First-principles data

SOGGA run on rutile VO2 in P42/mnm, on the lattice of CrO2 finished: magnetic moment per atom = 0.33 μ_B/atom
PBEsol run on Tl2SrP2 in P63/mmc finished: second-order elastic constant C44 = 25.86 GPa, ν_VRH = 0.248, polycrystalline longitudinal sound velocity = 3.550 km s⁻¹, isotropic aggregate VS = 2.056 km s⁻¹, ΘD (elastic) = 226.2 K
r²SCAN run on V2MoRh in P4/mmm finished: D_calc = 9.007 g/cm3, mean distance to the closest neighbouring atom = 2.621 Å, lattice parameter a = 4.247 Å, c lattice constant = 3.074 Å, mean distance between the rhodium site and the 8 closest atoms = 2.621 Å
MACE-MPA-0 (machine-learned potential) run on Lu4Si3GeS4 in I-42m finished: polycrystalline shear modulus in the Voigt-Reuss-Hill approximation = 64.50 GPa, Young's modulus (Voigt–Reuss–Hill average) = 161.5 GPa, ω_max(Γ) of the simulation cell = 290.5 cm^-1, alloy formation enthalpy from the P4/nmm parent compounds LuGeS and LuSiS = 0.101 meV per atom, ν_VRH = 0.252, polycrystalline longitudinal sound velocity = 5.176 km s⁻¹
HSE06 run on Al3RhWTi in Amm2 finished: E_f = -0.51 eV/atom
r2SCANh run on Zn2HgS3 in C2 finished: calculated energy band gap = 2.29 eV
r²SCAN run on In2B4As3Bi3 in P3m1 finished: lowest ω_opt(Γ) (< 0 if imaginary) = 31.74 cm^-1
r²SCAN run on Al4InSbAs4 in Imm2, biaxially strained by +1.5% in the (001) plane, cell otherwise fixed finished: mean distance to the closest neighbouring atom = 2.536 Å, smallest first-neighbour distance of arsenic = 2.500 Å, maximum first-shell bond length around arsenic = 2.648 Å
r2SCAN+D3(BJ) run on N2SeS2O2 in C2/c, under 1.5 GPa pressure finished: lattice parameter a = 15.96 Å, length of lattice vector b = 4.332 Å, c lattice constant = 6.634 Å, D_calc = 2.977 g/cm3, mean distance to the closest neighbouring atom = 1.536 Å, smallest first-neighbour distance of selenium = 1.810 Å
HSE12s run on Ru3Ag2Co3 in P3m1 (remark: not the ground state) finished: magnetic moment per atom = 1.57 μ_B/atom
optB88-vdW run on Ag2RhO2F in P-3m1 finished: mean atomic volume = 13.1 Å^3/atom
HSE06 run on GePb2Si2C4Sn in P1, uniaxially strained by -1% along [001] finished: calculated minimum direct energy gap = 1.373 eV, strain energy Es = 1.144 meV per atom, uniaxial stress (tension positive) = -2.300 GPa
r2SCAN-L run on HfNiAl5 in P4/mmm finished: electronic DOS in a window of about ±0.2 eV centered on the Fermi energy = 0.332 states/eV per atom
MS1 run on AgAuZr6 in Pm-3 finished: mean atomic volume = 21.0 Å^3/atom
r²SCAN run on TaTlK2Se4 in I-42m finished: total (electronic + ionic) dielectric constant = 12.4
HSE06 run on YCaC4 in Cmmm, uniaxially strained by +3% along [001] finished: electronic DOS in a window of about ±0.2 eV centered on the Fermi energy = 0.133 states/eV per atom, strain energy Es = 5.345 meV per atom, uniaxial stress (tension positive) = 3.854 GPa
HSE06 run on Zn2Pb3SeTe4 in R3m finished: electron effective mass = 0.53 m_e
PBEsol run on PdHf2N in R-3m finished: mean atomic volume = 14.9 Å^3/atom
PBEsol run on delta-Ni2Al3, +0.75% shear, axes [0001] and [11-20] finished: lowest ω_opt(Γ) (< 0 if imaginary) = 202.4 cm^-1
r2SCAN+rVV10 run on NiIrBaAs2 in I-4m2 finished: E_f = -0.70 eV/atom
MACE-MPA-0 (machine-learned potential) run on TaMg5O6 in C2/m finished: lowest ω_opt(Γ) (< 0 if imaginary) = 84.08 cm^-1
SG4 run on CoTa4Si in I422, uniaxially strained by +0.8% along [110] finished: mean atomic volume = 15.6 Å^3/atom
PET-MAD-S 1.6 (machine-learned potential) run on Ti3MgC in Pm-3m finished: mean atomic volume = 15.3 Å^3/atom
PBEsol run on NbTi5C3N3 in P4mm finished: electronic DOS in a window of about ±0.4 eV centered on the Fermi energy = 0.327 states/eV per atom, polycrystalline shear modulus in the Voigt-Reuss-Hill approximation = 204.0 GPa, Young's modulus (Voigt–Reuss–Hill average) = 496.3 GPa, second-order elastic constant C11 = 549.1 GPa, second-order elastic constant C12 = 192.3 GPa, second-order elastic constant C13 = 135.5 GPa